Holes in SrMg2CrN4 (Pmn21) was studied in r2SCAN + spin-orbit coupling, where its thermopower S with 1e+18 carriers/cm³ at 600 K equals 749 μV/K, its thermopower S with 1e+19 carriers/cm³ at 600 K equals 551 μV/K, its thermopower S with 1e+20 carriers/cm³ at 600 K equals 357 μV/K and its thermopower S with 1e+21 carriers/cm³ at 600 K equals 185 μV/K.

Within r2SCAN + spin-orbit coupling, p-type conduction in ZrF₄ (zirconium(IV) fluoride) (P2₁/c) (remark: The holes are so heavy that they may hop rather than move in bands, which the calculation assumes) is found to have a thermopower S with 1e+18 carriers/cm³ at 600 K of 888 μV/K, a thermopower S with 1e+19 carriers/cm³ at 600 K of 689 μV/K, a thermopower S with 1e+20 carriers/cm³ at 600 K of 491 μV/K and a thermopower S with 1e+21 carriers/cm³ at 600 K of 292 μV/K.

Within r2SCAN + spin-orbit coupling, electrons in the conduction band of Sc₂(SeO₃)₂(SeO₄) (P2₁/c) (remark: The electrons are so heavy that they may hop rather than move in bands, which the calculation assumes) is found to have a thermopower S with 1e+18 carriers/cm³ at 600 K of -750 μV/K, a thermopower S with 1e+19 carriers/cm³ at 600 K of -552 μV/K, a thermopower S with 1e+20 carriers/cm³ at 600 K of -353 μV/K and a thermopower S with 1e+21 carriers/cm³ at 600 K of -154 μV/K.

Within HSE06 + spin-orbit coupling, p-type conduction in LaTaS₄ (I4₁/amd) is found to have a thermopower S with 1e+18 carriers/cm³ at 600 K of 695 μV/K, a thermopower S with 1e+19 carriers/cm³ at 600 K of 497 μV/K, a thermopower S with 1e+20 carriers/cm³ at 600 K of 301 μV/K and a thermopower S with 1e+21 carriers/cm³ at 600 K of 118 μV/K.

Within r2SCAN + spin-orbit coupling, p-type conduction in Bi₃ScS₆ (R3̄) (remark: The undoped crystal's own electrons and holes change the coefficient by 10 μV/K or more up to 10¹⁸ per cm³ at 900 K, and the second set's often at heavier doping and lower temperature too. Those values hang on the gap, and on giving electrons and holes the same relaxation time. r2SCAN usually makes a gap too narrow. HSE06 gives these bands a gap of 1.78 eV) is found to have a thermopower S with 1e+18 carriers/cm³ at 600 K of 741 μV/K, a thermopower S with 1e+19 carriers/cm³ at 600 K of 543 μV/K, a thermopower S with 1e+20 carriers/cm³ at 600 K of 344 μV/K and a thermopower S with 1e+21 carriers/cm³ at 600 K of 147 μV/K.

P-type conduction in LaCoAl₄ (Pmma) was studied in HSE06 + spin-orbit coupling, where its thermopower S with 1e+18 carriers/cm³ at 600 K equals -14 μV/K, its thermopower S with 1e+19 carriers/cm³ at 600 K equals -14 μV/K, its thermopower S with 1e+20 carriers/cm³ at 600 K equals -9 μV/K and its thermopower S with 1e+21 carriers/cm³ at 600 K equals 29 μV/K.

P-type conduction in AgAlP₂S₆ (C2) was studied in HSE06 + spin-orbit coupling, where its thermopower S with 1e+18 carriers/cm³ at 600 K equals 671 μV/K, its thermopower S with 1e+19 carriers/cm³ at 600 K equals 474 μV/K, its thermopower S with 1e+20 carriers/cm³ at 600 K equals 286 μV/K and its thermopower S with 1e+21 carriers/cm³ at 600 K equals 126 μV/K.

Within r2SCAN + spin-orbit coupling, electrons in the conduction band of NaErS₂ (R3̄m) is found to have a thermopower S with 1e+18 carriers/cm³ at 600 K of -626 μV/K, a thermopower S with 1e+19 carriers/cm³ at 600 K of -428 μV/K, a thermopower S with 1e+20 carriers/cm³ at 600 K of -236 μV/K and a thermopower S with 1e+21 carriers/cm³ at 600 K of -84 μV/K.